DFT results

At the HSE06+D3(BJ)//r2SCAN+rVV10 level, a single Au_ad on Si(111) with all top-layer Si atoms singly H-terminated (remark: the same calculation in r2SCAN+rVV10 missed its lab check on metal adatoms; it has partly or wholly broken a bond of the surface) shows an adsorption energy relative to the free atom (negative = bound) of -1.284 eV.

According to HSE06, oxygen interstitial defect in a-In-Ga-O, In/Ga = 1/1 (at a site where it rests at charge 0 as a peroxide ion, with O bonded to In at 2.19 Å, In at 2.24 Å, Ga at 2.33 Å, and O bonded to Ga at 1.87 Å, In at 2.36 Å) (remark: a learned potential made the glass; not checked against measurements, and a related check on crystals missed; a single hole may be bound too weakly; one site in one model) has a (0/−) acceptor level below the conduction band of 0.71 eV, a (−/2−) double acceptor level below the conduction band of 0.91 eV, a (0/−) acceptor level above the valence band of 1.80 eV and a (−/2−) double acceptor level above the valence band of 1.59 eV.

According to transition-state theory on optB88-vdW//r2SCAN+rVV10, the reaction Ru(cymene)(chd) → C16H21Ru* + H* (by C-H scission; Ru(cymene)(chd) = (1,3-cyclohexadiene)(p-cymene)ruthenium) on bare Ru(0001) (1.01 nm² cell, gas at 10 Pa) (remark: r2SCAN+rVV10 missed its lab check on sticking probabilities; a higher saddle may lie on the way; crowded by its periodic images; with estimated vibrations) has a decadic logarithm of the reverse reaction rate constant, k in s⁻¹, at 250 °C of 4.5 and a log10 of the reaction probability per surface collision at 250 °C of 0.0.

At the r2SCAN on r2SCAN+rVV10 geometries level, a C atom (in C4H12NO3Si; bonded to 3 H and N; one of 2 alike) of the adsorbed product of the step O-SiMe2(NMe2)* + O3 → O-SiMe(NMe2)(CH2-OOOH)* (earlier: SiMe2(NMe2)2 binds at O-H and loses NMe2 as HNMe2) on α-cristobalite SiO2(101) with 4.9 single silanols per nm² (coverage 0.61 per nm²) (remark: the product may have lower forms) shows a Bader charge on C in the ground state of 0.38 e, a C Bader charge (core-hole state, incl. hole charge) of -0.78 e, a Bader electrons gained by the adsorbate upon core-hole creation (overestimates the charge transfer) of 0.08 and a peak-to-peak variation of the initial-state carbon 1s shift among like atoms of 0.22 eV.

According to HSE06 (relaxed in HSE06), hydrogen interstitial defect in a-Ga-Zn-O, Ga/Zn = 2/1 (Fermi level at the conduction band minimum, against ½H2) (remark: a learned potential made the glass; not checked against measurements) has a std. dev. over samples of E<sub>f</sub> at the most stable site, charge +1 of 0.15 eV and a sample-to-sample standard deviation of the defect formation energy at the lowest-energy site (q = -1, only hydride configurations counted at q = -1) of 0.33 eV.

According to scalar-relativistic r2SCAN, the Ni–Ru pair (neutral atoms, isolated) (lowest electronic state found, head-on collision, by centre-of-mass energy) (remark: not checked against measurements) has a minimum internuclear distance at a collision energy of 1 eV of 1.665 angstrom, a minimum internuclear distance at a collision energy of 3 eV of 1.594 angstrom, a minimum internuclear distance at a collision energy of 10 eV of 1.441 angstrom, a minimum internuclear distance at a collision energy of 30 eV of 1.250 angstrom, a minimum internuclear distance at a collision energy of 100 eV of 1.019 angstrom and a minimum internuclear distance at a collision energy of 300 eV of 0.807 angstrom.

At the ωB97X-D3(BJ) level, the reactant-side complex (MoO<sub>2</sub>Br<sub>2</sub> + SiH(NH<sub>2</sub>)<sub>3</sub> → MoH(O)<sub>2</sub>Br + SiBr(NH<sub>2</sub>)<sub>3</sub>, gas phase) (singlet; second reactant: a molecular model of a hydride on nitride; surface modeled: silicon nitride) shows a relative entropy at 298 K and 1 bar (vs. separated reactants) of -180.6 J/(mol K), a r(Mo–N) for the extra bond linking the two reactants of 2.26 angstrom, a Mo-N Mayer bond order (extra bond between the reactants) of 0.49 and a q<sub>Hirshfeld</sub> (first reactant fragment) of -0.24 e.

According to HSE06 on r2SCAN geometries, an O atom (bonded to 3 In and 1 Zn at 1.98 to 2.17 Å) in amorphous 5:1:3 indium-gallium-zinc oxide (defect-free, quenched sample 4) (remark: such values missed their lab check; a learned potential made the glass) has a ¹⁷O quadrupolar coupling constant C_Q of 1.87 MHz.

At the DLPNO-CCSD(T)/CBS//B3LYP-D4 plus ωB97M-V/SMD solvation level, nucleophilic attack by F⁻(aq) on the SiON model cluster Si(NH<sub>2</sub>)<sub>3</sub>-OSiH<sub>3</sub> with rupture of the Si–O bond (3 further explicit waters, etchant at 1 mol/L, associative path) (remark: this method missed its lab check; the change with temperature is unreliable) shows a log10 of the Eyring rate constant per bond (s⁻¹) at 80 °C and 1 M etchant of 0.4.

According to HSE06, defect complex V_O + 2 H near the heterointerface of an amorphous Al<sub>2</sub>O<sub>3</sub> film on amorphous InGa<sub>3</sub>Zn<sub>2</sub>O<sub>8</sub> (0.8 Å into the amorphous InGa3Zn2O8 from interface 2) (remark: one site in one model; shallow levels aren't counted; the passivant doesn't stay bonded at the defect) has a Fermi-level-independent charge state in the band gap of amorphous InGa<sub>3</sub>Zn<sub>2</sub>O<sub>8</sub> of 4 e.

At the scalar-relativistic CCSD(T) level, the Ru–Ag pair (neutral atoms, isolated) (lowest electronic state found, head-on collision, by centre-of-mass energy) (remark: not checked against measurements) shows a minimum internuclear distance at a collision energy of 1 eV of 2.015 angstrom, a minimum internuclear distance at a collision energy of 3 eV of 1.898 angstrom, a minimum internuclear distance at a collision energy of 10 eV of 1.687 angstrom, a minimum internuclear distance at a collision energy of 30 eV of 1.441 angstrom, a minimum internuclear distance at a collision energy of 100 eV of 1.164 angstrom and a minimum internuclear distance at a collision energy of 300 eV of 0.924 angstrom.

At the ωB97M-V//r2SCAN+rVV10 level, Sn(NMe2)4 adsorbed on amorphous HfO2 with 6.7 OH per nm² (coverage 0.84 per nm², intact) (remark: not checked against measurements; one small patch, and a learned potential made the glass; at best metastable, as a reacted form is lower in r2SCAN+rVV10; a bond of the surface opens) shows a ΔE<sub>ads</sub> (negative means binding) of -1.83 eV.

At the r2SCAN+rVV10//rev-vdW-DF2 level, SiI<sub>3</sub>CH<sub>3</sub>/Cu(111) (remark: the same calculation in rev-vdW-DF2 missed its lab check on binding energies) shows a harmonic-oscillator adsorption free energy at 10 Pa, 200 °C of 0.16 eV, a harmonic-oscillator adsorption free energy at 10 Pa, 300 °C of 0.41 eV and a harmonic-oscillator adsorption free energy at 10 Pa, 400 °C of 0.67 eV.

At the r2SCAN-D4/SMD//B3LYP-D4 with no outer waters level, the aqueous conversion of [BiCl3(H2O)3] (octahedral, singlet) to [BiCl3(H2O)] (seesaw, singlet) (balanced by liquid water) (remark: not checked against measurements) shows a Gibbs energy change under standard-state conditions at 25 °C of -5.4 kJ mol⁻¹.

At the r²SCAN level, interstitial H in a stack of amorphous HfO2 and amorphous SiO2 between TiN(001) electrodes with 1.7 more O per nm² (1.0 Å from the electrode's outer plane at interface 1 (with the amorphous HfO2), 8.6×10¹³ per cm²) (remark: one site in one model; only its sign was checked against measurements) shows a ΔSBH for electrons (positive = increase in effective work function) of -0.06 eV.

According to rev-vdW-DF2//r2SCAN+rVV10, the reaction [C5H7O2]* + Mo(MeCp)(CO)2(NO) → [C5H7O2]Mo(MeCp)(CO)(NO)* + CO (Mo(MeCp)(CO)2(NO) = dicarbonyl(methylcyclopentadienyl)(nitrosyl)molybdenum) at a full inhibitor layer of acetylacetone (enol) (bound by Hacac + NH2* → C5H7O2* + NH3; 3.4 per nm²), less one molecule per cell, on amorphous Si3N4 with 4.3 NH2 and 4.3 NH per nm² (1.16 nm² cell) (remark: not checked against measurements; its edge-sharing tetrahedra may be unusually reactive; one patch of a glass that a learned potential made; the slab has a lower form) has a reaction energy with the products still adsorbed, referenced to the separated reactants of 0.34 eV and a reaction energy to the fully separated products, referenced to the separated reactants of 0.57 eV.

At the r2SCAN+rVV10 level, wurtzite AlN with 25% Sc on the cation sublattice ((0001) film at 0% biaxial strain, one quasi-random Al36Sc12N48 cell) (remark: not checked against measurements) shows a κ<sub>⊥</sub> (static, perpendicular to c, fixed strain) of 9.03 and a c-axis static dielectric constant, strain-clamped of 11.97.

At the B2GP-PLYP-D3(BJ)//ωB97X-D3(BJ) level, the gas-phase dissociative electron attachment e⁻ + BH2Et → BH2 + C2H5⁻ (remark: not checked against measurements) shows a 0 K thermochemical threshold energy of 4.58 eV.

At the r²SCAN level, an O atom (bonded to 1 Ga and 2 Zn; 2.39 Å from the defect) at an O vacancy (charge 0; the missing O was bonded to 2 Ga and 2 Zn; nearest metals Ga at 1.4 Å, Zn at 1.6 Å, Zn at 2.3 Å, Ga at 2.4 Å and Zn at 3.5 Å) in InGaZnO<sub>4</sub> in the amorphous state (remark: not checked against measurements; a learned potential made the glass; with the core hole its sign may differ) shows an initial-state chemical shift of the O 1s binding energy from its mean in the defect-free film of -0.07 eV and an initial-state oxygen 1s core-electron binding energy minus that of the same atom without the defect of -0.45 eV.

According to B2GP-PLYP-D3(BJ)//ωB97X-D3(BJ), the gas-phase ion-pair formation e⁻ + AcOnBu → CH3CH2CH2CHOC(O)CH3⁺ + H⁻ + e⁻ (parent molecule: butyl acetate) (remark: not checked against measurements) has a 0 K thermochemical threshold energy of 10.00 eV.

According to r²SCAN, Ru on Zr's site in monoclinic ZrO2 in P21/c (in its lowest form at each charge) (remark: not checked against measurements) has a relaxation volume ΔV<sub>rel</sub> of the 0 charge state of -2.1 Å³.

According to PBE0-D3(BJ), the gas-phase reaction TiCp2(NH2)2 → TiCp2(NH2) + NH2 (remark: not checked against measurements) has a bond-breaking enthalpy at 298 K of 210.4 kJ mol⁻¹ and a ΔrS(298 K, 1 bar) of 162 J/(mol K).

At the r2SCAN+rVV10//rev-vdW-DF2 level, dissociation of adsorbed SiHI<sub>2</sub> into adsorbed SiI<sub>2</sub> and an adsorbed H atom on Si-terminated IrSi(011) (axes b < a < c) (remark: not checked against measurements) shows a reaction energy at infinite separation of the adsorbed species of -0.41 eV.

At the HSE06 + transition-state theory with r2SCAN prefactors level, V_O in amorphous In-Ga-O (In:Ga = 2:1 at. ratio) (180-atom sample no. 1) (remark: a learned potential made the glass; not checked against measurements) shows an Arrhenius E<sub>a</sub> of defect diffusivity D, charge +2, 100–400 °C of 1.24 eV and a log10 of the diffusion pre-exponential factor D<sub>0</sub> in cm²/s, charge state +2, 100 to 400 °C of -0.7.

At the HSE06 level, the antimony adatom defect on an unsupported β-phase antimonene monolayer (remark: depends on the cell's size; not checked against measurements) shows an E^f[X^0] with μ_Sb fixed at bulk elemental Sb of 1.27 eV and a formation energy when neutral (with Sb from the monolayer itself) of 1.21 eV.

At the rev-vdW-DF2 level, SiCl<sub>3</sub>I_ad → SiCl<sub>3</sub>_ad + I_ad on the (010) facet of ScSi terminated by both Sc and Si (axis lengths c < a < b) (remark: this method missed its lab check; it probably has a faster way to split; no saddle, as the path falls straight to the products; a reactant or product has no intact minimum) shows an E<sub>max</sub> of the proposed path vs. gas-phase reactant of -3.36 eV.

According to LAK on r2SCAN geometries, an O atom (bonded to 2 In and 1 Ga; 2.91 Å from the defect) at an O vacancy holding one H (charge +1; as H on metal; the missing O was bonded to 1 In and 2 Ga; nearest metals Zn at 2.0 Å, In at 2.3 Å, Ga at 2.7 Å, Ga at 3.1 Å and Ga at 3.4 Å) in amorphous 1:4:1 indium-gallium-zinc oxide (remark: such values missed their lab check; a learned potential made the glass; includes a lasting rearrangement of the glass) has a ¹⁷O quadrupolar coupling constant C_Q of 4.79 MHz.

According to a collision-limit estimate on CCSD(T)//PBE0-D3(BJ) with Lindemann falloff, the gas-phase reaction BH2I → BHI + H (remark: not checked against measurements) has a log10 of the upper limit to the rate constant in s⁻¹ at 300 °C in 100 Pa of N<sub>2</sub> of -27.2.

At the optB88-vdW//rev-vdW-DF2 level, the reaction MoO2(HBr)(NH2)Br* → MoO2(NH2)Br* + HBr* on Mo/N-terminated β-Mo2N(001) (remark: this method puts whole depositions too far uphill) shows a reaction energy at infinite separation of the adsorbed species of -0.24 eV.

According to transition-state theory on ωB97M(2)//PBE0-D3(BJ), the gas-phase reaction TiCp2Me2 + NH3 → TiCp2Me(NH2) + CH4 (remark: not checked against measurements; the barrier from the reactants' complex may be much higher) has a log10 of the pseudo-first-order rate constant in s⁻¹ at 100 Pa of co-reactant and 200 °C of -12.2, a log10 of the pseudo-first-order rate constant in s⁻¹ at 100 Pa of co-reactant and 300 °C of -9.7 and a log10 of the pseudo-first-order rate constant in s⁻¹ at 100 Pa of co-reactant and 400 °C of -7.9.

At the ωB97M-V//ωB97X-D3(BJ) level, the gas-phase dissociation SnMe2Cl2⁺ → SnMeCl2⁺ + CH3 (remark: not checked against measurements) shows an E<sub>diss</sub> at 0 K of 0.93 eV.

According to r2SCAN+rVV10, layered hexagonal (held flat) GaN with Mg on 16.7% of the cation sites and Nb on 8.33% of the cation sites (stress-free, one quasi-random Ga36Mg8Nb4N48 cell) (remark: the same calculation in HSE06 missed its lab check) has a computed band-gap energy (counting any defect levels) of 1.1 eV.